W(110) (clean surface), reaction Hf(NMe2)4 → C8H23HfN4* + H* (by C-H scission; Hf(NMe2)4 = tetrakis(dimethylamido)hafnium) at a full inhibitor layer of (diethylamino)trimethylsilane (bound by SiMe3(NEt2) → SiC7H18N* + ½ H2; 2.0 per nm²), less one molecule per cell,, 1.48 nm² cell, gas at 10 Pa; transition-state theory on rev-vdW-DF2//r2SCAN+rVV10 (remark: not checked against measurements; an unconfirmed saddle; with estimated vibrations); log10 of the net rate per site in s⁻¹, ignoring competing reactions (150 °C) 4.1; log10 of the net rate per site in s⁻¹, ignoring competing reactions (250 °C) 4.1; log10 of the net rate per site in s⁻¹, ignoring competing reactions (350 °C) 3.3
surface reaction EtCpH(ads) → EtCp(ads) + H(ads) on Rh(111), EtCpH: 1-ethylcyclopentadiene; r2SCAN+rVV10//rev-vdW-DF2 (remark: not checked against measurements; the slab's lower magnetic state isn't used); reaction energy (each species adsorbed separately) -0.71 eV